First-principles data

With RPBE + a Boltzmann size-effect model, we obtain for L12 ScRh3 (averaged over orientations, single crystal with fully diffuse surfaces) (remark: not checked against measurements; its bulk resistivity comes from a calculation that missed its lab check) an electrical resistivity at T = 295 K for a square cross-section interconnect line with 5 nm width of 31.9 micro-ohm cm, an electrical resistivity at T = 295 K for a square cross-section interconnect line with 10 nm width of 24.0 micro-ohm cm, an electrical resistivity at T = 295 K for a square cross-section interconnect line with 20 nm width of 20.0 micro-ohm cm and an electrical resistivity at T = 295 K for a square cross-section interconnect line with 50 nm width of 17.6 micro-ohm cm.
Calculations on the electron-induced loss of a singly charged iodine cation from gas-phase InCl2I leaving neutral InCl2 and 2 free electrons with B2GP-PLYP-D3(BJ)//ωB97X-D3(BJ) (remark: not checked against measurements) yield a thermochemical reaction threshold ΔE(0 K) of 12.91 eV.
With r2SCAN+rVV10//rev-vdW-DF2, we obtain for the reaction Ir(EtCp)(chd)(g) + 13 (CH3)2NNH2(g) → Ir(s) + 13 CH3NCH2(g) + 13 HCN(g) + 43/2 H2(g) (chd: 1,3-cyclohexadiene) (remark: this method missed its lab check, putting depositions too far uphill) a reaction energy without zero-point or thermal corrections of 27.33 eV, a ΔG at 200 °C with each gas at 1 bar of -2.40 eV, a ΔG at 300 °C with each gas at 1 bar of -7.28 eV and a ΔG at 400 °C with each gas at 1 bar of -12.24 eV.
Calculations on a 5-layer stack of BN in Ab Bc Cb Bc Cb stacking (sites lettered from the bottom, anions in capitals) with optB86b-vdW (remark: not checked against measurements) yield a fixed lattice constant (a = a_monolayer) of 2.510 angstrom, an Eb per interface of 25.40 meV Å⁻², a change in electrostatic potential from the bottom vacuum to the top vacuum of 143.4 mV and an out-of-plane 2D polarisation (positive upwards) of 1.270 pC/m.
Calculations on P at an interstitial site in ZrO2 (#137) with HSE06 (remark: this charge state isn't settled) yield a r_min(P–O), charge state q = +5 of 1.54 angstrom, a r_min(P–O), charge state q = +3 of 1.56 angstrom, a r_min(P–O), charge state q = -1 of 1.73 angstrom and a r_min(P–Zr), charge state q = -3 of 2.44 angstrom.
With r2SCAN+rVV10, we obtain for HfCl4 adsorbed on a full inhibitor layer of butanoic acid (bound by nPrCOOH → C4H7O2* + ½ H2; 6.3 per nm²) on bare Ru(0001) slab (1.57 nm² cell) (remark: not checked against measurements) a non-dissociative adsorption energy (negative if bound) of -0.34 eV.
Calculations on the gas-phase ion-pair formation e⁻ + PH2(SMe) → PH2⁺ + SMe⁻ + e⁻ with ωB97M-V//ωB97X-D3(BJ) (remark: not checked against measurements) yield a thermochemical reaction threshold ΔE(0 K) of 10.63 eV.
Calculations on ZB Al0.83Sc0.17N containing 2.08% indium (cation basis) (stress-free, one quasi-random Al39Sc8InN48 cell) with r²SCAN (remark: not checked against measurements) yield a unit-cell parameter a of 4.466 angstrom.
Calculations on B on Ga's site in ZnInGaO4 (R3m) (ordered model, neutral, averaged over directions) with PBEsol (partly with r2SCAN force constants) + T-matrix and Boltzmann transport (remark: the same calculation in r2SCAN missed its lab check; the real, disordered material conducts heat much less well) yield a κ_lat(300 K) at a defect concentration of 1×10¹⁷ cm⁻³ of 23.2 W m-1 K-1, a kL (300 K, defect conc. 1e18 cm⁻³) of 23.2 W m-1 K-1, a κ_lat(300 K) at a defect concentration of 1×10¹⁹ cm⁻³ of 22.7 W m-1 K-1, a phononic thermal conductivity at 300 K with 1 × 10²⁰ defects per cubic centimeter of 19.4 W m-1 K-1 and a phonon heat conductivity for 1 × 10²¹ defects per cubic centimeter at 300 K of 11.6 W m-1 K-1.
Calculations on the reaction AlCl(OH)2(g) + e⁻ → AlCl(OH)⁺(g) + OH⁻(g) + e⁻ with r2SCAN-D4//ωB97X-D3(BJ) (remark: not checked against measurements) yield a thermochemical reaction threshold ΔE(0 K) of 11.34 eV.
Calculations on tetragonal (P42/nmc) ZrO2 with Y on 12.5% of the cation sites, Ti on 6.25% of the cation sites and compensating vacancies on 3.12% of the O sites (stress-free, one quasi-random Zr26Y4Ti2O62 cell) with HSE06 on r2SCAN+rVV10 geometries (remark: the same calculation in r2SCAN+rVV10 missed its lab check; the polar phase is strongly distorted) yield a relative energy with respect to the ferroelectric Pca2_1 phase of -24.9 meV per formula unit.
With ωB97M(2)//PBE0-D3(BJ), we obtain for the gas-phase reaction Ge(NEt2)2 → GeH(NEt2) + EtN=CHMe (remark: not checked against measurements) a single-step enthalpy barrier at 298 K of 137.6 kJ/mol.